Simulation summary

We ran r2SCAN on r2SCAN+rVV10 geometries on a surface Ru atom (bonded to 6 Al and 4 Ru, and to Cl of the adsorbate; 0.1 Å above the adsorbate-free surface's top heavy atom; one of 2 alike) beside intact adsorbed SiH2Cl2 on bare RuAl(110) (coverage 1.00 per nm²) (remark: at best metastable, as a reacted form is lower) and found that its net Bader charge of the ruthenium atom in the ground state is -1.65 e and its Bader charge on Ru in the core-hole state, including the charge of the hole is -1.48 e.
We ran r2SCAN on r2SCAN+rVV10 geometries on a surface Ru atom (bonded to O and 9 Ru, and to C of the adsorbate; 1.1 Å below the adsorbate-free surface's top heavy atom; one of 2 alike) beside intact adsorbed CH2 on (2×2)-O/Ru(0001) (0.25 ML, hcp hollow) (coverage 0.99 per nm²) and found that its net Bader charge of the ruthenium atom in the ground state is 0.34 e and its Bader charge on Ru in the core-hole state, including the charge of the hole is 0.00 e.